| formula | space group | case | theory | result |
|---|---|---|---|---|
| TiNi$_4$P$_2$ | P4$_2$/mnm | (0 0 1) surface plane, 3.5 Å thick film | r2SCAN meta-GGA | density of states within about 0.2 eV of the Fermi level 0.969 states/eV per atom |
| Ga$_8$N$_7$P | Cm | neutral nitrogen monovacancy (site 2 of 5), 32-site supercell, all Δμ = 0 relative to the elemental phases | r2SCAN+rVV10 | defect formation energy 3.14 eV |